Calculated properties

orthorhombic Rh5In3(001) surface (Cmmm, No. 65) | the study of adsorption in the RPA (on RPBE's orbitals and structures) | energy of CO on one atom less that at its best other site, in the RPA -0.03 eV
TiTaReAu (P4/nmm), (001) surface, sites: 2 | the study of adsorption in the RPA (on RPBE's orbitals and structures) | energy of CO on one atom less that at its best other site, in the RPA -0.17 eV
tetragonal NbZnGa2(101) surface (I4/mmm, No. 139), sites: 2 | the study of adsorption in the RPA (on RPBE's orbitals and structures) | energy of CO on one atom less that at its best other site, in the RPA -0.19 eV
rhombohedral Pt3Ag(0001) surface (R-3m, No. 166) | the study of adsorption in the RPA (on RPBE's orbitals and structures) | energy of CO on one atom less that at its best other site, in the RPA 0.45 eV
tetragonal HfZrCN(110) surface (P4/mmm, No. 123), sites: 2 | the study of adsorption in the RPA (on RPBE's orbitals and structures) | energy of CO on one atom less that at its best other site, in the RPA -0.08 eV